We ran r²SCAN+D3(BJ) on ordered Nb₀.₅Ta₀.₅O₂ (Cmmm) and found that its calculated band gap is 0.00 eV.